inward diffusion of S at the Ta(110) surface, 1.6 S atoms/nm², from its most stable site on the surface to that up to 2.15 Å deep
functional: BEEF-vdW on rescaled rev-vdW-DF2 geometries
remark: not checked against measurements; the saddle leads to a state with a displaced host atom
overall ΔE‡ (no ZPE correction): 3.47 eV

S out-diffusion at the stepped Ru(10-15) surface, 1.0 S atoms/nm², from its most stable site up to 2.15 Å deep to that on the surface
functional: r²SCAN+rVV10 on rescaled rev-vdW-DF2 geometries
remark: not checked against measurements; a host atom moved far off its site; metastable, as a structure with a displaced host atom lies lower; the saddle leads to a state with a displaced host atom
overall ΔE‡ (no ZPE correction): 0.73 eV

amorphous SiO2 surface with 4.1 OH groups per square nanometer, reaction O-H* + O-Ga(NMe2)2* → (O)2Ga(NMe2)* + HNMe2 (later ligand exchange; following O-H* + Ga(NMe2)3 → O-Ga(NMe2)2* + HNMe2; the grafted Ga is bonded to one O and one OH of the surface), 1.45 nm² cell
functional: r²SCAN+rVV10
remark: this method missed its lab check on barriers; one patch of a glass that a learned potential made; the path ends above the lowest product, and the step's own rise may be far lower; the starting surface has a lower form
largest energy rise from any state to any later state along the reaction coordinate, including product desorption: 2.44 eV

6-coordinate surface site on α-AlF3(01-12), ligand transfer F* + B(CH3)3 → CH3* + BF(CH3)2, which hands CH3 to a top Al atom (originally bonded to 6 F), 1.92 nm² cell
functional: r²SCAN+rVV10
remark: this method missed its lab check on barriers; a higher saddle may lie on the way; a more strongly bound state lies off this path; the saddle may be that of another motion
maximum energy climb along the path through desorption, from any state to a later one: 1.36 eV

O out-diffusion at the Pd(111) surface, the most weakly bound atom of an adsorbed layer of 10.1 O atoms/nm² (6 per cell), with the others left on the surface, from its most stable site up to 2.15 Å deep to that on the surface
functional: r²SCAN+rVV10 on rescaled rev-vdW-DF2 geometries
remark: not checked against measurements; a host atom moved far off its site; metastable, as a structure with a displaced host atom lies lower; the highest saddle may be that of a move along the surface; the saddle leads to a state with another adatom moved
overall ΔE‡ (no ZPE correction): 0.94 eV

Si(110), with one H on each top Si atom, etch step (*Si)(*SiH)2SiH + Br(g) → (*Si)(*SiH)2Si• + HBr(g) (Br• taking H), 1.25 nm² cell
functional: HSE06-D3(BJ)//r²SCAN+rVV10
remark: this method missed its lab check on barriers; no saddle was found; semilocal DFT tends to lower or remove radicals' barriers
overall activation barrier including desorption (largest uphill energy difference from any state to a later one): 0.32 eV

HfF4(100) surface, ligand transfer F* + HCOOH → HCOO* + HF, which hands HCOO to a top Hf atom (originally bonded to 6 F), 1.52 nm² cell
functional: rev-vdW-DF2//r²SCAN+rVV10
remark: r2SCAN+rVV10 missed its lab check on barriers; the product has a lower form
maximum energy climb along the path through desorption, from any state to a later one: 1.64 eV

B in-diffusion at Ni/Si-terminated NiSi(010), axes b < a < c, 1.7 B atoms/nm², from its most stable site on the surface to that up to 2.15 Å deep
functional: r²SCAN+rVV10 on rescaled rev-vdW-DF2 geometries
remark: not checked against measurements
overall ΔE‡ (no ZPE correction): 1.35 eV

fluorinated (0001)-oriented alpha-phase Al2O3, fluorine areal density 10.2×10¹⁴ cm⁻², ligand transfer F* + SiCl(CH3)3 → Cl* + SiF(CH3)3, which hands Cl to a top Al atom (originally bonded to 2 O and 2 F), 1.37 nm² cell
functional: RPBE//r²SCAN+rVV10
remark: r2SCAN+rVV10 missed its lab check on barriers; a more strongly bound state lies off this path; the starting site has a lower form
maximum energy climb along the path through desorption, from any state to a later one: 0.64 eV

outward diffusion of F at the Al-terminated Al3Ti(110) surface, the most weakly bound atom of an adsorbed layer of 5.7 F atoms/nm² (4 per cell), with the others left on the surface, from its most stable site up to 2.15 Å deep to that on the surface
functional: rev-vdW-DF2
remark: not checked against measurements; a lower route may have been missed
overall ΔE‡ (no ZPE correction): 1.18 eV
ZPE correction to the activation energy: 0 eV
pre-exponential factor at 300 °C: 3.6e+12 s⁻¹

hydroxylated β-Ga2O3(010) surface (5.8 terminal OH nm⁻², 5.8 bridging OH nm⁻²), reaction O-H* + GaBr3 → O-GaBr2* + HBr (first ligand exchange), 1.37 nm² cell
functional: HSE06-D3(BJ)//r²SCAN+rVV10
remark: r2SCAN+rVV10 missed its lab check on barriers; a lower path may exist; the path ends above the lowest product, and the step's own rise may be far lower; the saddle may be that of another motion
overall barrier height, largest energy difference between any state and a later, higher one, counting desorption: 1.33 eV

inward diffusion of F at the Mo(111) surface, 1.9 F atoms/nm², from its most stable site on the surface to that up to 2.15 Å deep
functional: rev-vdW-DF2
remark: not checked against measurements
overall ΔE‡ (no ZPE correction): 5.75 eV
ZPE correction to the activation energy: -0.01 eV
pre-exponential factor at 300 °C: 2.7e+12 s⁻¹

F in-diffusion at Sc-terminated ScSi(010), axes c < a < b, the most weakly bound atom of an adsorbed layer of 10.3 F atoms/nm² (6 per cell), with the others left on the surface, from its most stable site on the surface to that up to 2.15 Å deep
functional: rev-vdW-DF2
remark: not checked against measurements; the saddle leads to a state with another adatom moved
overall ΔE‡ (no ZPE correction): 1.31 eV

ScF3(100) at its fivefold site, ligand transfer F* + BCl3 → Cl* + BFCl2, which hands Cl to a top Sc atom (originally bonded to 5 F), 1.62 nm² cell
functional: r²SCAN+rVV10
remark: this method missed its lab check on barriers; a higher saddle may lie on the way; a lower path may exist; a more strongly bound state lies off this path
maximum energy climb along the path through desorption, from any state to a later one: 1.30 eV

δ-ZnCl2(100), ligand transfer Cl* + Sn(acac)2 → acac* + SnCl(acac), which hands acac to a top Zn atom (originally bonded to 4 Cl), 1.82 nm² cell
functional: rev-vdW-DF2//r²SCAN+rVV10
remark: r2SCAN+rVV10 missed its lab check on barriers; a lower path may exist; includes a rearrangement after desorption; no saddle was found
maximum energy climb along the path through desorption, from any state to a later one: 1.05 eV

hydroxylated m-ZrO2(-111) (4.5 bridging OH nm⁻²), reaction (O)2Zr(NEtMe)2* + H2O → (O)2Zr(NEtMe)(OH)* + HNEtMe (co-reactant's ligand exchange; following O-H* + Zr(NEtMe)4 → O-Zr(NEtMe)3* + HNEtMe and then O-H* + O-Zr(NEtMe)3* → (O)2Zr(NEtMe)2* + HNEtMe; the grafted Zr is bonded to four O of the surface), 1.33 nm² cell
functional: RPBE//r²SCAN+rVV10
remark: r2SCAN+rVV10 missed its lab check on barriers; the path ends above the lowest product, and the step's own rise may be far lower; the reference surface relaxed to a lower form
overall barrier height, largest energy difference between any state and a later, higher one, counting desorption: 1.09 eV